Simulation summary

compound	space group	system	method	remark	result
orthorhombic ordered Ba₀.₂Sr₀.₈O	Immm	(010) surface plane, slab thickness = 10.4 Å	GGA-PBEsol	-	electron affinity 1.1 eV
silicon	-	(001) surface plane, slab thickness 6.8 Å, H-passivated	SCAN	doubtful: it includes the strain energy of another functional's geometry	surface energy relative to the bulk and H2 molecules 0.440 J/m²
hexagonal tungsten disulfide	P6₃/mmc	Fe dopant on a W site, on 1 of 8 sublattice sites	PBE+D3(BJ)	-	calculated gap between filled and empty levels 0.000 eV
monoclinic PbGe₃SSe₃	Pm	-	rev-vdW-DF2	-	mean distance from Se to its nearest neighbour 2.585 Å